First-principles data

Ta3Ge2Si4 (C2) by GGA-PBE → ΔHf -0.37 eV atom⁻¹
CaHfNi2C2 (P-4m2, tetragonal) by AM05 → ΔHf -0.28 eV atom⁻¹
GeSnSTe (P4/mmm, tetragonal) by GGA-PBE → ΔHf -0.09 eV atom⁻¹
K2ZrWCl6 (P-3m1, trigonal) by r2SCAN meta-GGA (remark: doubtful: it includes the strain energy of another functional's geometry) → ΔHf -1.51 eV atom⁻¹
Sn2TiNbO6 (P4/mmm) by MACE-MPA-0 (machine-learned potential) → ΔHf -2.16 eV atom⁻¹
GdPt3B (P6/mmm) by PBE+U → ΔHf -0.74 eV atom⁻¹
W2Nb2Se7Te (Pm, monoclinic) by optB88-vdW → ΔHf -0.64 eV atom⁻¹
SrCaTiFeO6 (F-43m) by GGA-PBEsol (remark: doubtful: it includes the strain energy of another functional's geometry) → ΔHf -2.60 eV atom⁻¹